{"formula": "B2 cobalt monosilicide", "xc": "AM05", "remark": "doubtful: it includes the strain energy of another functional's geometry", "energy difference ΔE with respect to the P213 phase [meV/atom]": 205.5}